Formula	Symmetry	System	Theory	Remark	Result
unsupported w-GaN(10-10) film (P6_3mc, 6 cation layers)	-	(2×1) surface cell of 33 Å², 3 H2O adsorbed per side	one-shot HSE06 on r²SCAN+rVV10 orbitals and geometries	not checked against measurements; some molecules are loosely bound and turn easily; sensitive to the arrangement of H	Δ(E_vac − E_VBM) relative to the bare film (bulk VBM, mean of the two faces) 0.28 eV
a-InGaZnO4 (cooling rate 3 K/ps)	-	O atom (bonded to 1 In, 1 Ga and 1 Zn; 3.20 Å from the defect) at interstitial H (charge -1; as a hydroxyl; nearest metals In at 2.3 Å, Ga at 2.5 Å, In at 2.5 Å, Ga at 2.8 Å and Zn at 3.0 Å)	LAK on r²SCAN geometries	such values missed their lab check; a learned potential made the glass; metals trap two of the electrons, and in HSE06 such forms are almost never as stable as charge +1	electric quadrupole coupling constant C_Q of the O-17 nucleus 5.21 MHz
zinc-blende GaP	F-43m	vacancy of Ga, charge -2, spin 1/2, about C3v symmetry, nucleus: P with 3 Ga at 2.32 to 2.34 Å, 3.64 Å from the atom with the most spin, mean of 3 alike	DD-PBE0 on HSE06 geometries	-	site spin magnetisation (Voronoi-cell integration) 0.038 electrons
Mo/o-Hf0.5Zr0.5O2/Mo stack in short circuit ((001)-oriented Pca2_1 film, (110)-oriented metal)	-	8 cation planes thick, ordered alloy, bcc Mo strained to fit the film, abrupt single-domain model, polarization counted from cubic fluorite, with 1/6 O removed for each outermost cation at its top interface, polarized away from the top interface, planes counted from the interface that the polarization points away from	r²SCAN+rVV10	not checked against measurements	mean net Bader charge on the cations of cation layer 1 2.41 e; mean net Bader charge on the cations of cation layer 2 2.67 e; mean net Bader charge on the cations of cation layer 3 2.67 e; mean net Bader charge on the cations of cation layer 4 2.67 e; mean net Bader charge on the cations of cation layer 5 2.67 e; mean net Bader charge on the cations of cation layer 6 2.67 e